Within DFT-PBEsol, the (001) surface of NiCu [C2/m] (12.7 Å film) is found to have a work function φ of 4.7 eV.
Within mBEEF, the (110) surface of HfZr2Cu [P4/mmm] (6.7 Å film) is found to have a work function φ of 3.8 eV.
The (001) facet of Ni3Ge4 [C2/m, #12] (4.7 Å thick) was studied in HISS, where its work function φ equals 4.6 eV.
Within DFT-r2SCAN, the (110) facet of Ca4Mg [I4/m, #87] (20.3 Å thick) is found to have a work function φ of 2.9 eV.
The (100) facet of Au4Cu [I4/m, #87] (6.4 Å thick) was studied in DFT-HSE06, where its work function φ equals 4.7 eV.
Within DFT-HSE06, a (110) slab of AgIn5 (t ≈ 9 Å, outermost In atoms replaced with Cd) is found to have a work function φ of 4.0 eV.
Within DFT (LDA), the (100) facet of MnPt2Cu6 [C2/m, #12] (5.3 Å thick) (remark: not the ground state) is found to have a work function φ of 4.5 eV.
Within DFT-PBEsol, the (11-20) facet of Sc4Au2AgGa [R-3m, #166] (7.1 Å thick) is found to have a work function φ of 3.8 eV.
The (111) facet of L12 AgCu3 (6.4 Å thick) was studied in r²SCAN+rVV10, where its work function φ equals 4.8 eV.
The (10-11) facet of Ni3Ge2 [R-3m, #166] (8.3 Å thick) was studied in DFT-PBEsol, where its work function φ equals 4.7 eV.
The (11-20) facet of LaAuSi [P-6m2, #187] (10.8 Å thick) was studied in DFT-r2SCAN, where its work function φ equals 3.7 eV.
Within MS-PBEl, the (311) surface of Sc3Ga [Pm-3m] (7.8 Å film) is found to have a work function φ of 3.3 eV.
The (11-20) facet of Sc2SbS [R3m, #160] (9.3 Å thick) was studied in DFT-r2SCAN, where its work function φ equals 3.9 eV.
An isolated sheet of TaNiTe2 [Pmna, #53] (number of layers: 2) was studied in vdW-DF-C09, where its work function φ equals 4.2 eV.
The (10-10) facet of HfMn2 [P63/mmc, #194] (12.6 Å thick) was studied in DFT-PBEsol, where its work function φ equals 3.8 eV.
The (001) facet of Zr2Ag4Zn3 [Fmmm, #69] (20.1 Å thick) was studied in DFT-r2SCAN, where its work function φ equals 4.6 eV.